DFT results

- SnRh2 (Pnma, no. 62), (1 1 0) face, 5.0-Å-thick slab: DFT (PBEsol) average DOS within approximately ±0.2 eV of the Fermi level 1.317 states/eV per atom